Calculated properties

r2SCAN meta-GGA predicts that Y4Mg2C (110) (space group Cmmm, no. 65) (outermost layer half a plane of Y, subsurface Mg) has an outward displacement of the outermost Y atoms relative to the slab centre of -0.22 Å. r2SCAN meta-GGA gives the (111) surface of spinel MgRh2O4 (space group Fd-3m) (ending in half a plane of Rh over Mg) an outward displacement of the outermost Rh atoms relative to the slab centre of 0.06 Å. r2SCAN meta-GGA predicts that the (101) surface of Sc4Ni3Zn (space group P4/mmm) (ending in half a plane of Ni over 2 Sc) has an outward displacement of the outermost Ni atoms relative to the slab centre of -0.52 Å. r2SCAN meta-GGA gives a (001) slab of YP3O9 (yttrium metaphosphate) (space group P21/m, no. 11) (outermost layer YO, subsurface O and P) an outward displacement of the outermost Y atoms relative to the slab centre of -0.32 Å and an outward displacement of the outermost O atoms relative to the slab centre of -0.05 Å. r2SCAN meta-GGA predicts that a (001) slab of BaTi4O9 (barium tetratitanate) (space group Pmmn, no. 59) (outermost layer 2 O, subsurface O) has an outward displacement of the outermost O atoms relative to the slab centre of -0.05 Å. r2SCAN meta-GGA predicts that Ba3Al5 (10-11) (space group P63/mmc, no. 194) (outermost layer half a plane of Ba, subsurface Ba and Al) has an outward displacement of the outermost Ba atoms relative to the slab centre of -0.33 Å. r2SCAN meta-GGA predicts that the (21-34) surface of Sc6VO12 (space group R-3) (ending in ScO3 over Sc4VO6) has an outward displacement of the outermost Sc atoms relative to the slab centre of -0.22 Å. r2SCAN meta-GGA gives tetragonal tungsten disilicide (001) (space group I4/mmm, no. 139) (outermost layer Si, subsurface W) an outward displacement of the outermost Si atoms relative to the slab centre of -0.07 Å.